## (111)-oriented tetragonal TaZn2Ga surface (P4/mmm)
r²SCAN results
work function φ: 4.71 eV

## rhombohedral Sb3AsS6 (R3m)
HSE results
theoretical smallest direct gap: 0.62 eV
theoretical E_gap with SO coupling: 0.57 eV

## Cr47C48Te (P-62m), no spin
r²SCAN results
formation enthalpy: 0.16 eV/atom

## wurtz-stannite Cu2HgSiS4
HSE results
theoretical smallest direct gap: 1.64 eV
theoretical E_gap with SO coupling: 1.64 eV